We ran r2SCAN+rVV10 on a single Ir adatom on Si(100)-(2×1), with one Cl on each dimer atom (including any reaction with the surface) (remark: this method missed its lab check; an atom lies within the surface; it reacts with the surface, and a lower structure may well be missing) and found that its atomic binding energy to the surface, referenced to the atom in vacuum (positive if bound) is 5.93 eV. When a parallel bilayer of GaS on H-MoTe2 in AbA AbbA stacking (sites lettered from the bottom, anions in capitals, strained to a common lattice) is calculated with optB86b-vdW (remark: not checked against measurements), the out-of-plane potential difference (top minus bottom, in vacuum) is 7.5 mV. We ran PBEsol on r2SCAN+rVV10 geometries on a vacuum-separated Hf$_{0.5}$Zr$_{0.5}$O$_{2}$ (111) slab containing 4 cation planes and constructed from the nonpolar orthorhombic structure (space group Pbcn) (indexed on a 4.9 × 5.7 × 5.2 Å cell, Hf and Zr in alternate planes, bare) (remark: not checked against measurements; it may have no barrier to the lower form; only metastable) and found that its surface formation energy (mean of both faces) is 1.30 J/m2, its E$_{rel}$ (reference: bulk monoclinic P21/c) is 637.6 meV per cation and its magnitude of the vacuum potential step across the slab is 0.11 eV. When a two-atom system of uncharged C and Tl in free space (lowest electronic state found, head-on collision, by centre-of-mass energy) is calculated with scalar-relativistic ωB97M-V (remark: not checked against measurements; lacks spin-orbit coupling, which matters here), the closest-approach distance at 1 eV is 1.657 Å, the closest-approach distance at 3 eV is 1.556 Å, the closest-approach distance at 10 eV is 1.362 Å, the closest-approach distance at 30 eV is 1.142 Å and the closest-approach distance at 100 eV is 0.887 Å.